- amorphous indium gallium zinc oxide with an atomic ratio of In:Ga:Zn = 2:1:3, Zn atom (bonded to 5 O at 1.98 to 2.21 Å), defect-free, melt-quenched sample 2: r2SCAN (remark: such values missed their lab check; a learned potential made the glass) ⁶⁷Zn NMR quadrupolar coupling parameter C_Q 13.2 MHz, asymmetry parameter η of the electric field gradient tensor 0.84
- reaction Ru(Me-amd)2(CO)2* → Ru(Me-amd)2(CO)* + CO* on Ru(0001) precovered with 10.1 H per nm², 1.59 nm² cell, Me-amd: N,N'-dimethylacetamidinate: optB88-vdW//rev-vdW-DF2 (remark: the same calculation in rev-vdW-DF2 missed its lab check on clean surfaces' barriers; the search may have missed a lower arrangement of the layer; it binds differently on the clean surface) ΔE_TS relative to the clean surface (gas-phase reference for both) 0.44 eV
- bare Ag(111) surface, ordered monolayer of the thiol C8H18S (R-SH → RS* + ½ H2, R = octyl), Γ = 4.63 molecules nm⁻², 1/cell: optB88-vdW on rev-vdW-DF2 geometries (remark: this kind of calculation missed its lab check; without the metal adatoms that real thiolates bind; such changes were mostly too negative; noisy by about 0.05 eV) change in work function after coating (Δφ) -0.54 eV
- P21/c Hf₀.₅Zr₀.₅O₂ with 6.25% of the cations replaced by Ge, on a (001) polar-phase template at +2% epitaxial strain, in its own energetically favored orientation, one Hf₁₅Zr₁₅Ge₂O₆₄ quasirandom configuration: r2SCAN+rVV10 average effective coordination number of Ge 5.5, mean bond length at Ge sites 1.919 angstrom, average effective coordination number of Hf 6.5, mean bond length at Hf sites 2.122 angstrom, average effective coordination number of Zr 6.5, mean bond length at Zr sites 2.130 angstrom
- (Zn, Ti)-codoped w-AlN with Zn on 25% and Ti on 25% of cation sites, 0 GPa, Al₂₄Zn₁₂Ti₁₂N₄₈ quasirandom supercell, single configuration: HSE06 κ_⊥ (static, perpendicular to c, fixed strain) 10.61, static dielectric constant parallel to c at constant strain, ε_∥^S 12.97
- a-InZnO (In:Zn = 5:1), In atom (neighbours O at 2.12, 2.17, 2.20, 2.24, 2.26 and 2.34 Å; nearest metal Zn at 3.09 Å; 5.13 Å from the defect) at an O vacancy (charge +1; the missing O was bonded to 3 In; nearest metals In at 2.1 Å, In at 2.5 Å, In at 2.6 Å, In at 3.1 Å and In at 3.3 Å): HSE06 on r2SCAN geometries (remark: a learned potential made the glass; it may ionize in a larger cell; this form is never the stable one in HSE06) atomic s spin population ρ_s in the PAW sphere 0.009 electrons, atomic p spin population (PAW sphere) 0.003 electrons, d component of the site-projected spin magnetisation (PAW sphere) 0.000 electrons
- gas-phase dissociative electron attachment e⁻ + BCl3(NHMe2) → BCl3⁻ + HNMe2: r2SCAN-D4//ωB97X-D3(BJ) (remark: not checked against measurements) thermochemical onset at 0 K 0.64 eV
- a-SiO₂ (4.1 OH/nm²), C atom (in C4H11OSi; bonded to 2 H, O and C) of the adsorbed product of the step O-H* + SiMe3(OEt) → O-SiMe2(OEt)* + CH4, surface coverage 0.69 nm⁻²: HSE06 ΔSCF on r2SCAN+rVV10 geometries (remark: its lab check passed, but had no case like this; one small patch, and a learned potential made the glass; the surface is metastable, as it has a lower form; the product may have lower forms) C 1s XPS binding energy referred to the vacuum level of the surface before adsorption and calibrated to a single measured peak 292.10 eV
- W substituting for Al at the Σ3 (111)[1-10] symmetric tilt grain boundary in CsCl-type NiAl, most stable site, one solute atom per 0.57 nm²: r2SCAN minimum W-Ni distance from the solute 2.57 angstrom, minimum W-Al distance from the solute 2.94 angstrom, Bader partial charge of the W impurity atom 0.54 e, magnetic moment of the W solute (Hirshfeld) 0.00 Bohr magnetons, tungsten solute atomic volume from Voronoi analysis 13.8 Å3
- short-circuited metal-insulator-metal stack (metal: Pt(110), insulator: wurtzite Al₀.₆₇Sc₀.₃₃N(0001)), monodomain ferroelectric 8 cation layers thick, fcc Pt strained to be commensurate with it, less abundant cation ordered into zigzag chains, sharp interfaces: RPBE on r2SCAN+rVV10 geometries (remark: the same calculation in HSE06 missed its lab check; the electrode is strained by up to 6.5%) Schottky barrier for electrons Φ_Bn (P away from the contact) 1.75 eV, n-type Schottky barrier with polarisation pointing towards the interface 1.60 eV, hole Schottky barrier height with polarization pointing away from the interface 1.12 eV, depth of the valence-band maximum below the electrode Fermi level (P toward the interface) 1.26 eV
- a free-standing (100) film of 10 cation layers cut from rutile (P42/mnm) TiO2, bare: r2SCAN+rVV10 (remark: not checked against measurements) average bond distance in metal layer 1 counting from the face with the higher vacuum energy 1.883 angstrom, average bond distance in metal layer 2 counting from the face with the higher vacuum energy 1.939 angstrom, average bond distance in metal layer 3 counting from the face with the higher vacuum energy 1.951 angstrom, average bond distance in metal layer 4 counting from the face with the higher vacuum energy 1.952 angstrom, average bond distance in metal layer 5 counting from the face with the higher vacuum energy 1.953 angstrom, average bond distance in metal layer 6 counting from the face with the higher vacuum energy 1.953 angstrom
- CF₂ on AlN(0001) with 75% of top Al sites capped by NH₂ and 25% by NH₃, coverage 1.00 per nm², reacted: CHF2 (with H from the surface, on N): HSE06-D3//r2SCAN+rVV10 (remark: not checked against measurements; the slab has an unscreened polarization field; other products may be lower) energy of reactive adsorption from the gas phase, negative for exothermic adsorption -2.84 eV
- amorphous indium gallium zinc oxide with an atomic ratio of In:Ga:Zn = 1:1:2, O atom (bonded to 1 In, 1 Ga and 1 Zn at 1.88 to 2.13 Å), defect-free, melt-quenched sample 1: r2SCAN with semicore states (remark: such values missed their lab check; a learned potential made the glass; the sign means little, as η is near 1) ¹⁷O C_Q -2.55 MHz
- ferroelectric Pca2_1 ZrO₂(001) film sandwiched between N-terminated WN(0001) electrodes under short-circuit conditions, monodomain ferroelectric 8 cation layers thick, NiAs-phase WN strained to be commensurate with it, sharp interfaces, zero of polarization at cubic fluorite: r2SCAN+rVV10 (remark: not checked against measurements) average out-of-plane polar displacement of cations relative to anions in the bulk 0.29 angstrom
- aqueous complex formation ([Ga(C₂H₃O₂)(H₂O)₅]^2+ + C₂H₃O₂^- = [Ga(C₂H₃O₂)₂(H₂O)₄]^+ + H₂O), ligand, in any protonation state: acetate: r2SCAN-D4/SMD//B3LYP-D4 with no outer waters (remark: the same calculation in ωB97M-V/SMD missed its lab check; the method's mean absolute error on like measurements is 8.8 log units) lg K for complex formation at 25 °C 12.6
- gas-phase dissociative electron attachment e⁻ + MoMe → Mo⁻ + CH3: CCSD(T)//ωB97X-D3(BJ) (remark: not checked against measurements) thermochemical onset at 0 K 1.33 eV
- interstitial H in amorphous InGaZnO4 (cooled at 270 K/ps): HSE06 (relaxed in HSE06) (remark: a learned potential made the glass; not checked against measurements; the RPA puts such levels lower in energy; some of its traps are shallow in r2SCAN, and may ionise in a larger cell) standard deviation over sites of the Fermi level at which charge states +1 and -1 have equal formation energy 0.22 eV, σ[ε(+1/-1)] over sites, any downhill hops included for each charge state 0.21 eV
- interstitial O in amorphous In-Ga oxide (In:Ga = 3:1), at a site where it rests at charge 0 as a peroxide ion, with O bonded to In at 2.11 Å, In at 2.13 Å, and O bonded to In at 2.12 Å, Ga at 2.14 Å, Fermi level at the conduction band minimum, against ½O2: HISS (remark: a learned potential made the glass; not checked against measurements, and a related check on crystals missed; one site in one model) formation energy in charge state -2 -1.10 eV
- octafluorocyclobutane adsorbed on bare Ti(0001), molecular adsorption, coverage 0.84 nm⁻²: rev-vdW-DF2 (remark: the same calculation in r2SCAN+rVV10 missed its lab check; the program warned about an electronic state; at best metastable, as a reacted form is lower in r2SCAN+rVV10) adsorption energy, defined as E(adsorbate/surface) − E(surface) − E(free adsorbate) -0.24 eV
- fluorite CaF₂, H at an interstitial site: DD-RSH-CAM nearest-neighbour H–F distance, charge state +1 1.09 angstrom, nearest-neighbour H–F distance, charge state -1 2.49 angstrom
- α-Al₂O₃, Ni substitutional on Al, isotropic average, defect density 1e20 cm-3, -1 charge state, 2 unpaired spins, electron-phonon scattering not included: PBEsol (partly with r2SCAN force constants) + T-matrix and Boltzmann transport (remark: the same calculation in r2SCAN missed its lab check on dopants that give free carriers; leaves out scattering by the defect's spin or reorientation) lattice thermal conductivity κ_L at 300 K in the mass-only approximation for defect scattering 33.3 W/m·K
- diamond cubic Si, Cu at an interstitial site, μ_tot(q = +1) = 0 μB, μ_tot(q = 0) = 1 μB: HSE06 (remark: depends on the cell's size; such values missed their lab check) Franck–Condon relaxation energy in charge state +1 after a vertical transition from charge state 0 0.01 eV, electron–phonon coupling strength (Huang–Rhys factor) in charge state +1, from the geometry of charge state 0 0.23, effective phonon energy at charge +1, +1/0 configuration coordinate 36 meV, Franck–Condon relaxation energy in charge state 0 after a vertical transition from charge state +1 0.01 eV, electron–phonon coupling strength (Huang–Rhys factor) in charge state 0, from the geometry of charge state +1 0.23, effective phonon energy at charge 0, +1/0 configuration coordinate 35 meV
- tBuNH2 adsorbed on bare RuAl(110), molecular adsorption, coverage 1.00 nm⁻²: r2SCAN+rVV10 total Bader charge summed over the adsorbate atoms, net of nuclear charge 0.09 e, Φ(with adsorbate) − Φ(without adsorbate) -1.23 eV
- hexagonal La₂O₃, H at an interstitial site, spin-1/2 defect with charge 0 in a roughly D_3d configuration: r2SCAN on HSE06 geometries (remark: this charge is never the stable one) combined contribution of all hydrogen atoms to the net spin magnetisation 0.62 electrons, combined contribution of all lanthanum atoms to the net spin magnetisation 0.00 electrons, combined contribution of all oxygen atoms to the net spin magnetisation 0.38 electrons